Calculations on SnHfSi2O8 (space group P2/m) with LDA yield a heat of formation of -2.86 eV per atom.

Calculations on La2Pd3NiAl2 (space group P3m1) with HSE06 (remark: doubtful: it includes the strain energy of another functional's geometry) yield a heat of formation of -0.90 eV per atom.

With SevenNet-l3i5 (machine-learned potential), we obtain for Zn2RbCsI6 (space group Cm, monoclinic) a heat of formation of -1.12 eV per atom.

With r2SCAN, we obtain for Ir3Mn3Mo3Si2Ge (space group Imm2, orthorhombic) (remark: doubtful) a heat of formation of -0.39 eV per atom.

With rVV10, we obtain for HfZr4S10 (space group C2/m) a heat of formation of -1.70 eV per atom.

With rVV10, we obtain for InVSbF6 (space group P3, trigonal) a heat of formation of -2.31 eV per atom.

With PET-OMat-S (machine-learned potential), we obtain for Zn2KCsP2 (space group P-3m1, trigonal) a heat of formation of -0.44 eV per atom.

Calculations on AgMgP (space group P4/nmm, tetragonal) with r2SCAN yield a heat of formation of -0.33 eV per atom.

With PBEsol, we obtain for LiIrO2 (space group R-3m) a heat of formation of -1.06 eV per atom.

With AM05, we obtain for Ti2InS (space group R3m) (remark: doubtful: it includes the strain energy of another functional's geometry) a heat of formation of -0.83 eV per atom.

Calculations on VK2Cl3F (space group Immm, orthorhombic) with r2SCAN+D3(BJ)-ATM (remark: not the ground state) yield a heat of formation of -2.33 eV per atom.

With PBEsol, we obtain for Al2ZnTi3 (space group P4/mmm, tetragonal) a heat of formation of -0.35 eV per atom.

Calculations on Ag2V (space group P6/mmm, hexagonal) with LDA (remark: not the ground state; doubtful) yield a heat of formation of 0.38 eV per atom.

Calculations on Sn7Si3C4 (space group R3m) with PET-MAD-S 1.6 (machine-learned potential) yield a heat of formation of 0.66 eV per atom.

Calculations on ZrVRu2 (space group P4/mmm) with HSE06 yield a heat of formation of -0.50 eV per atom.

With vdW-DF, we obtain for BiTaO5 (space group C2/c, monoclinic) a heat of formation of -1.77 eV per atom.

With SCAN, we obtain for NbTaN2 (space group Pmma, orthorhombic) a heat of formation of -1.19 eV per atom.

Calculations on Y2CaSbN (space group P4/mmm, tetragonal) with PET-MAD-S 1.6 (machine-learned potential) yield a heat of formation of -1.24 eV per atom.

With PBEsol+D3(BJ), we obtain for BaCs2Cl4 (space group I4/mmm, tetragonal) a heat of formation of -2.30 eV per atom.

Calculations on Mg2BaP2O8 (space group R-3, rhombohedral) with r2SCAN yield a heat of formation of -2.97 eV per atom.

Calculations on Zr2TiRh9 (space group P-3m1) with r2SCAN yield a heat of formation of -0.71 eV per atom.

With PBEsol, we obtain for Sn4S3Te (space group C2/m, monoclinic) a heat of formation of -0.40 eV per atom.

With SCAN+rVV10, we obtain for Pb2Si3Ge5 (space group R3m, rhombohedral) (remark: doubtful: it includes the strain energy of another functional's geometry) a heat of formation of 0.19 eV per atom.

Calculations on Al5Nb3 (space group Cmmm, orthorhombic) with r2SCAN yield a heat of formation of -0.37 eV per atom.

With SevenNet-l3i5 (machine-learned potential), we obtain for ZnCu2GeSeS3 (space group Cm, monoclinic) a heat of formation of -0.43 eV per atom.

With PBEsol, we obtain for Zn2Sn2Se3Te (space group Cm, monoclinic) a heat of formation of -0.39 eV per atom.

With LDA, we obtain for SrGeSn2O6 (space group Imm2, orthorhombic) (remark: doubtful: it includes the strain energy of another functional's geometry) a heat of formation of -2.12 eV per atom.

Calculations on HfRu2As2 (space group I4/mmm) with LAK (remark: doubtful: it includes the strain energy of another functional's geometry) yield a heat of formation of -0.34 eV per atom.

With HSE06, we obtain for ZnAgRhY (space group F-43m, cubic) a heat of formation of -0.46 eV per atom.

With r2SCAN, we obtain for AlCs2Br5 (space group P4/mmm, tetragonal) a heat of formation of -1.80 eV per atom.

Calculations on CdAsP (space group C2, monoclinic) with r2SCAN yield a heat of formation of -0.16 eV per atom.

Calculations on TlSbF6 (space group C2/m, monoclinic) with LDA (remark: doubtful: it includes the strain energy of another functional's geometry) yield a heat of formation of -2.39 eV per atom.